Calculated properties

crystal & space group & case & method & result & measured \\
\hline
Fr4InCrCl8 & Cmmm, no. 65 & - & r²SCAN+U & volume 36 Å³/atom & - \\
BiCuF6 & R-3, no. 148 & - & HSE06 & magnetic moment 0.0 μB/atom & - \\
Ru2MnSn & Fm-3m, no. 225 & - & r²SCAN & bulk modulus 204 GPa & - \\
BiTh2ON & Cmme, no. 67 & - & r²SCANh & calculated band gap 1.1 eV & - \\
LaPt2BeSi & P4/nmm, no. 129 & - & PBE & magnetic moment 0.0 μB/atom & - \\
LiBeSbO3 & P-1, no. 2 & - & r²SCAN & volume 13 Å³/atom & - \\
CsAuHg & Imm2, no. 44 & - & PBE & volume 34 Å³/atom & - \\
Co2(AsO4)F & I41/amd, no. 141 & - & r²SCAN+rVV10 & largest atomic moment 2.56 μB; magnetisation 0.00 T; lead of parallel spins over the best other order -17 meV per magnetic atom & - \\
Hf3TaB4 & Pmm2, no. 25 & - & r²SCAN & formation energy -0.8 eV/atom & - \\
La2Mn3O9 & P-3m1, no. 164 & - & r²SCAN & volume 11 Å³/atom & - \\
ordered Cs1.5Na0.5Pb4O9 & R-3m, no. 166 & - & r²SCAN+rVV10 & magnetic moment 0.0 μB/atom & - \\
FePtSi & Pnma, no. 62 & - & r²SCAN & calculated band gap 0.0 eV & - \\
CaAl2S4 (calcium thioaluminate) & Pc, no. 7 & - & r²SCAN+rVV10 & volume 23 Å³/atom & - \\
Sr2FeWO6 (SFWO) & P4cc, no. 103 & - & r²SCAN+U & magnetic moment 0.0 μB/atom & - \\
AlOBr & Pmmn & - & r²SCAN & density 3.99 g/cm³; energy above competing phases 49 meV/atom; cohesive energy 4.93 eV/atom & - \\
AgAuCl4 & P21/c & - & r²SCAN & electronic permittivity by r2SCAN 6.70 & - \\
LaBiBr6 & R3, no. 146 & - & PBE & density 3.80 g/cm³; energy above competing phases 9 meV/atom; cohesive energy 3.27 eV/atom & - \\
BaSrNF & R3m, no. 160 & - & r²SCAN & volume 21 Å³/atom & - \\
CoICl & I212121 & - & a study of an altermagnet's splitting in HSE06 (with r²SCAN+U's k-mesh correction) & mean altermagnetic splitting in HSE06 0.058 eV & - \\
CaGa2Ge2 & P-3m1, no. 164 & - & r²SCAN & formation energy -0.4 eV/atom & - \\
Gd2Y3P4 & C2/m, no. 12 & - & PBE & magnetic moment 0.0 μB/atom & - \\
NaMn2FeO4 & I-42m & - & r²SCAN+U & largest atomic moment 4.00 μB; magnetisation 0.55 T; lead of parallel spins over the best other order -212 meV per magnetic atom & - \\
BaSi(BO3)2 & R-3c, no. 167 & - & r²SCAN & density 4.27 g/cm³; energy above competing phases 99 meV/atom; cohesive energy 6.49 eV/atom & - \\
Gd4BiO4Cl & Cmmm, no. 65 & - & HSE06 & calculated band gap 2.2 eV & - \\
SrLaAsTe & R3m, no. 160 & - & r²SCAN+rVV10 & volume 33 Å³/atom & - \\
cubic strontium hafnium oxide & Pm-3m, no. 221 & - & DD-r²SCANH with spin-orbit coupling & calculated band gap 6.4 eV & band gap 6.1 eV (cubic perovskite) \\
Ta4MnNi & I422, no. 97 & no spin & r²SCAN & density 14.86 g/cm³; cohesive energy 6.68 eV/atom; states at Fermi level 0.97 per eV per atom & - \\
MnOs3 & P63/mmc, no. 194 & - & r²SCAN & formation energy 0.0 eV/atom & - \\
RbAg2VS4 & Ama2 & - & HSE06 & calculated band gap 1.9 eV & - \\
Mo2TcB2 & P4/mbm, no. 127 & - & r²SCAN & formation energy -0.4 eV/atom & - \\
K3P (tripotassium phosphide) & P63/mmc, no. 194 & - & r²SCAN+rVV10 & magnetic moment 0.0 μB/atom & - \\
Th2Ga & I4/mcm, no. 140 & - & r²SCAN & density 10.65 g/cm³; energy above competing phases -9 meV/atom; cohesive energy 5.32 eV/atom; states at Fermi level 0.88 per eV per atom & - \\